Simulation summary

Crystal  Symmetry  Functional  n-type DOS effective mass [m0]  N_c at room temperature [per cm³]  Energy separation to the next conduction band [eV]  Hole eff. mass [m0]  Density-of-states mass m_d* for holes [m0]  Effective density of states for holes at room temperature [per cm³]
rhombohedral Pt1 S8 Sn3  R-3m, No. 166  r2SCAN+rVV10  0.99  2.5e+19  1.19  1.2  1.3  3.9e+19